Pd3Cu [Cmmm, No. 65], -1.6% biaxial strain in the (001) plane
functional: PET-OMAD-S (machine-learned potential)
strain energy: 6.054 meV per atom
average in-plane stress (tensile positive): -4.421 GPa

Au2In3Sb [R3m, No. 160], +2% biaxial strain in the (0001) plane
functional: GGA-PBE
remark: doubtful
strain energy: 4.706 meV per atom

Sc2InGa3N6 [Pm, No. 6], +1.5% biaxial strain in the (010) plane
functional: GGA-PBEsol
strain energy: 6.243 meV per atom
average in-plane stress (tensile positive): 6.311 GPa

Ge9Si [I-4m2], +0.75% shear strain between [100] and [001]
functional: GGA-PBE
strain energy: 0.214 meV per atom
shear stress: 0.402 GPa

Li2W2O7 (lithium ditungstate) [P-1, No. 2], +2% biaxial strain in the (001) plane
functional: PET-OMat-S (machine-learned potential)
strain energy: 3.874 meV per atom
average in-plane stress (tensile positive): 2.318 GPa

ordered InSe0.75S0.25 [Pm-3m, No. 221], +3% uniaxial strain along [111]
functional: r2SCAN meta-GGA
remark: doubtful
strain energy: 2.440 meV per atom

ordered Ge0.5Sn1.5SiN4 [C2, No. 5], -1.5% biaxial strain in the (001) plane
functional: SevenNet-l3i5 (machine-learned potential)
strain energy: 5.137 meV per atom
average in-plane stress (tensile positive): -4.307 GPa

ordered CdS0.25Se0.25Te0.5 [Pm, No. 6], +1.2% biaxial strain in the (001) plane
functional: Stillinger-Weber (force field)
strain energy: 2.450 meV per atom
average in-plane stress (tensile positive): 1.082 GPa

corundum-type V2O3 [R-3c], +2% uniaxial strain along [1-100]
functional: PET-OMat-S (machine-learned potential)
strain energy: 2.384 meV per atom
uniaxial normal stress (compression negative): 3.533 GPa

ordered GaP0.625As0.375 [Pm, No. 6], +1.5% biaxial strain in the (100) plane
functional: PET-OMat-S (machine-learned potential)
strain energy: 4.618 meV per atom
average in-plane stress (tensile positive): 2.191 GPa

ordered WSe1.75Te0.25 [Pm, No. 6], +0.8% biaxial strain in the (001) plane
functional: GFN1-xTB (tight binding)
strain energy: 1.420 meV per atom
average in-plane stress (tensile positive): 1.480 GPa

LaYPt4Ga4 [P4mm, No. 99], -2% biaxial strain in the (001) plane
functional: GGA-PBEsol
strain energy: 6.783 meV per atom
average in-plane stress (tensile positive): -2.970 GPa

VNbO4 [Pmma, No. 51], -1.5% uniaxial strain along [010]
functional: MACE-MPA-0 (machine-learned potential)
strain energy: 1.806 meV per atom
uniaxial normal stress (compression negative): -2.025 GPa

Hf4ZnSn [C2/m, No. 12], +3% biaxial strain in the (001) plane
functional: PET-OMat-S (machine-learned potential)
strain energy: 18.12 meV per atom
average in-plane stress (tensile positive): 4.496 GPa

ordered Mg0.125Cd0.125Zn0.75O [Cm, No. 8], +0.5% biaxial strain in the (001) plane
functional: MACE-MPA-0 (machine-learned potential)
strain energy: 0.308 meV per atom
average in-plane stress (tensile positive): 0.767 GPa

PbFI, 2D sheet, -1.5% biaxial strain in its plane
functional: vdW-DF-cx
strain energy: 2.399 meV per atom
mean in-plane stress (σxx + σyy)/2 (negative in compression): -0.927 N/m

AgCuTa2O6 [R32], -0.5% uniaxial strain along [0001]
functional: optB86b-vdW
remark: doubtful: it includes the strain energy of another functional's geometry
strain energy: 0.166 meV per atom

ordered In0.5GaAl0.5O3 [R3, No. 146], -1% uniaxial strain along [11-20]
functional: MACE-MPA-0+D3(BJ) (machine-learned potential)
strain energy: 0.852 meV per atom
uniaxial normal stress (compression negative): -2.630 GPa

ordered Mg0.5Cd0.5S0.5Te0.5 [P3m1, No. 156], +2% biaxial strain in the (0001) plane
functional: PET-OMAD-S (machine-learned potential)
strain energy: 4.809 meV per atom
average in-plane stress (tensile positive): 1.319 GPa

Heusler Ni2CuSn, -2.4% uniaxial strain along [111]
functional: PET-MAD-S 1.6 (machine-learned potential)
strain energy: 6.013 meV per atom
uniaxial normal stress (compression negative): -6.490 GPa

Ta2NbSi6 [C222, No. 21], -1% biaxial strain in the (001) plane
functional: PET-OMat-S (machine-learned potential)
strain energy: 3.421 meV per atom
average in-plane stress (tensile positive): -3.799 GPa

ordered Sn0.2Ge0.8Se [Cm, No. 8], -3% biaxial strain in the (001) plane, other dimensions held
functional: MACE-MPA-0 (machine-learned potential)
strain energy: 14.03 meV per atom
average in-plane stress (tensile positive): -3.235 GPa

In4Sb3I3 [P2/m, No. 10], -2.25% biaxial strain in the (001) plane
functional: r2SCAN meta-GGA
remark: doubtful: it includes the strain energy of another functional's geometry
strain energy: 16.54 meV per atom

chalcopyrite copper indium ditelluride, +1.5% biaxial strain in the (100) plane, other dimensions held
functional: GGA-PBEsol
strain energy: 4.113 meV per atom
average in-plane stress (tensile positive): 1.516 GPa